According to DFT (PBEsol), orthorhombic HfZrTi$_2$O$_8$ (Pmm2, orthorhombic) has a largest Zr–ligand distance in the first coordination shell of 2.179 angstrom.